DFT results

Q: What does HISS give for Zn₇S₄Te₃ (R3m)?
A: The computed energy gap is 1.5 eV.

Q: What does HLE17 give for Ag₂HgSnS₂TeSe (P1)?
A: The computed energy gap is 0.4 eV.

Q: What does HSE06 give for SrCdSi (I-4m2) (keeping the SrAgSi lattice)?
A: The computed energy gap is 0.0 eV.

Q: What does HSE06 give for CsLuSe₂ (P6₃/mmc)?
A: The computed energy gap is 2.7 eV.

Task: estimate the BLYP result for In₄AlP₂As₃ (R3m).
Answer: computed energy gap 0.2 eV

Q: What does mTASK give for Ga3Al4As7 (I-4m2)?
A: The computed energy gap is 2.4 eV.

Task: estimate the PBE0 result for stannite Cu2CdSnS4 (I-42m) (-1.2% uniaxial strain along [001]).
Answer: computed energy gap 1.8 eV
As measured, unstrained Cu2CdSnS4 (tetragonal, I-42m) has a band gap of 1.4 eV.

Task: estimate the LDA result for CuAgHgSnSe₂Te₂ (C2) (+1.6% biaxial strain parallel to (010)).
Answer: computed energy gap 0.0 eV